DFT results

LAK with a full core hole on r2SCAN geometries gives the mean spectrum of 8 random O atoms in amorphous indium gallium zinc oxide with an atomic ratio of In:Ga:Zn = 2:3:1 (quenched, defect-free, sample ID 4, 1 eV broadening applied, energy calibrant: measured ZnO peak) (remark: such values missed their lab check; a learned potential made the glass) an onset of the O K-edge absorption (where the cross-section reaches 0.25 Mb) of 532.09 eV, a centroid of the O K-edge absorption (over 528 to 548 eV) of 538.55 eV, a peak energy of the O K-edge absorption (1st of 2 peaks) of 533.6 eV and a peak energy of the O K-edge absorption (2nd of 2 peaks) of 536.4 eV.
r2SCAN meta-GGA predicts that interstitial B (B(i)) diffusion in intermetallic Mo3Al [Pm-3n] (highest-energy TS for 3D migration, B coordination: 3 Mo + 2 Al) has a Bader charge of B of -1.33 e and a Bader volume of B of 11.2 Å³.
r2SCAN+rVV10 predicts that an orthorhombic (Pca2_1) HfO2(001) ferroelectric capacitor with W(110) electrodes at zero bias (8 cation planes thick, bcc W strained to fit the film, abrupt single-domain model, polarization counted from cubic fluorite, polarized from bottom to top, with one O moved from the film's outermost layer into the electrode at the bottom interface, one per 79 Å², neutral cell, planes counted from the interface that the polarization points away from) (remark: not checked against measurements) has a defect-induced band shift relative to the Fermi level in cation plane 7 of -0.04 eV and a defect-induced band shift relative to the Fermi level in cation plane 8 of 0.01 eV.
RPBE//rev-vdW-DF2 predicts that adsorbed Ru(acac)2(CO)2 → adsorbed Ru(CH3C(O)CHC(CH2)O)(acac)(CO)2 + adsorbed H on Ru(0001) pre-covered by CO at 5.7 nm⁻² (1.59 nm² cell, acac: acetylacetonate) (remark: the reactant is unbound in this method, so this means little) has an activation barrier from the adsorbed reactant of 0.03 eV.
optB88-vdW//rev-vdW-DF2 gives the reaction Ta(CH3C(CH2)(CH3)N)* → Ta* + CH3C(CH2)(CH3)N* on Si-terminated TaSi2(10-12) precovered with 15.7 Si per nm² (surface cell area 1.53 nm²) (remark: this method puts whole depositions too far uphill; the surface itself rearranges; the layer rearranges into a lower form than its reference; an adsorbed state may be short-lived; the layer has a lower arrangement that the search missed; the layer is metastable) a reaction energy (each species adsorbed separately) of 0.23 eV.
rev-vdW-DF2 gives Rh(CO) adsorbed on Si-terminated MnP-type RhSi(011) (axes b < a < c) precovered with 15.2 Si per nm² (1.58 nm² cell) a shortest bond from adsorbate Rh to surface Si of 2.33 Å, a Rh-C bond length within the adsorbate of 1.93 Å and a C-O bond length within the adsorbate of 1.15 Å.
r2SCAN meta-GGA predicts that an O atom (bonded to 2 In and 1 Ga; 3.28 Å from the defect) at an O vacancy holding one H (charge +1; as H on metal; the missing O was bonded to 1 In and 2 Ga; nearest metals Ga at 1.9 Å, In at 2.2 Å, Ga at 2.4 Å, Ga at 2.9 Å and Ga at 3.5 Å) in amorphous In-Ga-O with In:Ga = 1:1 (remark: such values missed their lab check; a learned potential made the glass) has a quadrupole coupling C_Q of ¹⁷O of 4.33 MHz and a field-gradient asymmetry η of 0.61.
r2SCAN meta-GGA gives grain-boundary Ge in fcc Cu, S11 (113)[1-10] symmetric tilt boundary (most stable site, solute coverage of 1 atom per 0.85 nm²) a shortest Ge-Cu distance from the solute of 2.39 Å, a Bader charge of the Ge solute of -0.03 e and a Voronoi volume of the Ge solute of 12.1 Å³.
finite-field PBEsol predicts that those unreacted O-H bonds that were held in place (1 per cell) around the step O-H* + (O)2HfCl2* → (O)3HfCl* + HCl (earlier: HfCl4 binds at O-H and loses Cl as HCl, then the grafted group loses Cl as HCl to another O-H; one surface proton had also moved) on hydroxyl-covered monoclinic HfO2(001) with 7.6 bridged OH groups per nm² (cell area 1.1 nm²) (remark: not checked against measurements; the product may have lower forms; each bond is taken as a local mode) has a summed infrared intensity of their stretches (after the step, field normal to the surface) of 9 km/mol.
PW6B95-D3(BJ)//ωB97X-D3(BJ) predicts that the gas-phase ligand exchange ScH2Br + AlH3 → ScH3 + AlH2Br (remark: not checked against measurements) has a reaction enthalpy at 298 K of 71.9 kJ/mol.
LAK on r2SCAN geometries gives a Ga atom (bonded to 4 O; 2.10 Å from the defect) at an O vacancy (charge +2; the missing O was bonded to 1 In, 2 Ga and 1 Zn; nearest metals Ga at 2.1 Å, Ga at 2.3 Å, In at 2.7 Å, Ga at 3.0 Å and Zn at 3.0 Å) in amorphous indium gallium zinc oxide with an atomic ratio of In:Ga:Zn = 2:1:1 (remark: such values missed their lab check; a learned potential made the glass; includes a lasting rearrangement of the glass) a quadrupole coupling C_Q of ⁷¹Ga of 16.1 MHz.
HSE06 on r2SCAN geometries predicts that an O atom (bonded to 1 Ga and 3 Zn; 2.81 Å from the defect) at an O vacancy holding one H (charge +1; as H on metal; the missing O was bonded to 1 Ga and 2 Zn; nearest metals Ga at 1.8 Å, Zn at 1.9 Å, Zn at 2.4 Å, Zn at 3.3 Å and Zn at 3.6 Å) in amorphous Ga-Zn oxide (Ga:Zn = 1:5) (remark: such values missed their lab check; a learned potential made the glass) has a quadrupole coupling C_Q of ¹⁷O of 2.80 MHz.
r2SCAN on HSE06 geometries predicts that the Li–Ga complex (Li(i)–Ga(Si)) in alpha-quartz SiO2 [P3221] (charge -1, spin 1/2, about C1 symmetry, nucleus: O with 1 Si at 1.57 Å and 1 Ga at 1.85 Å, 1.85 Å from the atom with the most spin) (remark: this charge is never the stable one) has a quadrupole coupling eQVzz/h of ¹⁷O of -3.94 MHz and a net spin on the atom (in its Voronoi cell) of 0.042 electrons.
HSE06 hybrid DFT predicts that Si on Hf's site near the interface of monoclinic HfO2(001) on amorphous SiO2 (5.8 Å into the monoclinic HfO2 from interface 1, at a site bonded to 7 O, Fermi level at the VBM of monoclinic HfO2, against Si and hcp Hf) (remark: one site in one model; includes a wider rearrangement of the stack; a hybrid's energy for a metal is a doubtful reference; not checked against measurements) has a formation energy (charge +2) of 2.27 eV.
r2SCAN meta-GGA predicts that the Si–O complex (Si(In)–O(P)) in zinc-blende InP (net charge 0 e) has a Bader charge of In (one atom 2.6 Å from the defect's centre) of 1.00 e, a Bader charge of In (mean over 2 atoms 2.9 Å from the defect's centre) of 0.66 e, a Bader charge of P (mean over 3 atoms 3.1 Å from the defect's centre) of -1.05 e, a Bader charge of P (mean over 4 atoms 4.1 Å from the defect's centre) of -0.81 e, a Bader charge of In (mean over 2 atoms 4.2 Å from the defect's centre) of 0.82 e and a Bader charge of In (one atom 4.3 Å from the defect's centre) of 0.82 e.
TASK gives interstitial O near the interface of amorphous ZrO2 on amorphous Al2O3 (5.1 Å into the amorphous Al2O3 from interface 2, bonded to 2 O at charge +2, bonded to 3 Al at charge -2) (remark: one site in one model; the defect moves or rebonds away from this site; not converged with the cell's size; the same calculation in HSE06 missed its lab check) an effective correlation energy U (charge -1) of -0.30 eV.